crystal & symmetry & method & remark & ΔE$_{mix}$ vs. R$\bar{3}$m Zr$_{2}$GaN and R$\bar{3}$m Zr$_{2}$AlN [meV per atom] \\
\hline
Zr$_{6}$AlGa$_{2}$N$_{3}$ & C2/m & LDA & doubtful: it includes the strain energy of another functional's geometry & 4.015 \\